r2SCAN gives the 193Ir Mössbauer spectrum of NbWIrPt (Pmmm) an isomer shift against Ir metal (Ir) of 0.75 mm/s.

r2SCAN gives Ir-193 Moessbauer spectrometry of LaRh2IrGa4 (R-3m, No. 166) an isomer shift against Ir metal (Ir) of -1.08 mm/s.

r2SCAN predicts that the 193Ir Mössbauer spectrum of VWIrPt (Pmmm) has an isomer shift against Ir metal (Ir) of 0.88 mm/s.

r²SCAN+rVV10 gives the 193Ir Mössbauer spectrum of Ba2IrZnN (P4/mmm) an isomer shift against Ir metal (Ir) of 1.67 mm/s.

r2SCAN gives Ir-193 Moessbauer spectrometry of Ti2Mn2RhIrSi2 (P-4m2, No. 115) an isomer shift against Ir metal (Ir) of 0.56 mm/s.

r2SCAN gives Ir-193 Moessbauer spectrometry of V2IrC (R3m, No. 160) an isomer shift against Ir metal (Ir) of 0.57 mm/s.

r2SCAN gives Ir-193 Moessbauer spectrometry of ScMgIrSn (F-43m, No. 216) an isomer shift against Ir metal (Ir) of -0.13 mm/s and a quadrupole splitting (Ir) of 0.00 mm/s.

r2SCAN gives Ir-193 Moessbauer spectrometry of MgIrB (P-6m2, No. 187) an isomer shift against Ir metal (Ir) of 2.11 mm/s.

r2SCAN predicts that Ir-193 Moessbauer spectrometry of IrCuSn4 (I4/mcm, No. 140) has an isomer shift against Ir metal (Ir) of -0.91 mm/s.

r2SCAN predicts that Ir-193 Moessbauer spectrometry of Zr3Co8Ir (R3m, No. 160) has an isomer shift against Ir metal (Ir) of 0.32 mm/s.

r2SCAN predicts that Ir-193 Moessbauer spectrometry of Gd2IrAl4Ge2 (I4/mmm, No. 139) has an isomer shift against Ir metal (Ir) of 0.89 mm/s.

r2SCAN gives Ir-193 Moessbauer spectrometry of V6IrSn (Pm-3, No. 200) an isomer shift against Ir metal (Ir) of 2.21 mm/s and a quadrupole splitting (Ir) of 0.00 mm/s.

r2SCAN gives Ir-193 Moessbauer spectrometry of NiIrCuSn (F-43m, No. 216) an isomer shift against Ir metal (Ir) of -0.68 mm/s and a quadrupole splitting (Ir) of 0.00 mm/s.

r2SCAN predicts that the 193Ir Mössbauer spectrum of Zr2Ir3Ge (R-3m) has an isomer shift against Ir metal (Ir) of 0.39 mm/s.

r2SCAN gives Ir-193 Moessbauer spectrometry of Ir4Pt (I4/m, No. 87) an isomer shift against Ir metal (Ir) of -0.15 mm/s.

r2SCAN predicts that the 193Ir Mössbauer spectrum of LiTa3Ir4Sb4 (I-42m) has an isomer shift against Ir metal (Ir) of 0.56 mm/s.

r2SCAN predicts that Ir-193 Moessbauer spectrometry of Sc6IrSb2 (P-62m, No. 189) has an isomer shift against Ir metal (Ir) of 2.49 mm/s.

r2SCAN gives the 193Ir Mössbauer spectrum of SrNiIrZn (R3m) an isomer shift against Ir metal (Ir) of 0.86 mm/s.

r2SCAN predicts that Ir-193 Moessbauer spectrometry of Y2Ir2Ga (C2/c, No. 15) has an isomer shift against Ir metal (Ir) of 1.44 mm/s.

r2SCAN predicts that the 193Ir Mössbauer spectrum of K4Rh3IrS8 (R-3m) has an isomer shift against Ir metal (Ir) of -0.87 mm/s.

r2SCAN gives the 193Ir Mössbauer spectrum of VCrMnIr (F-43m) an isomer shift against Ir metal (Ir) of 1.33 mm/s and a quadrupole splitting (Ir) of 0.00 mm/s.

r2SCAN gives Ir-193 Moessbauer spectrometry of SrIrSn3 (I4mm, No. 107) an isomer shift against Ir metal (Ir) of -0.35 mm/s.

r2SCAN gives Ir-193 Moessbauer spectrometry of NiIr2Ga3 (P4/mmm, No. 123) an isomer shift against Ir metal (Ir) of -1.04 mm/s.

r2SCAN predicts that Ir-193 Moessbauer spectrometry of Mg8Ir2In (Cm, No. 8) has an isomer shift against Ir metal (Ir) of 0.88 mm/s.